Computed values

HSE06 run on ordered Mg₀.₇₅Zn₀.₁₂₅Hg₀.₁₂₅Se₀.₇₅Te₀.₂₅ (space group No. 8) finished: energy of mixing ΔE_mix (reference states: Mg₃ZnSe₃Te and Mg₃HgSe₃Te, both in space group Pm) = 0.405 meV/atom, directionally averaged hole effective mass (harmonic mean) = 0.368 m0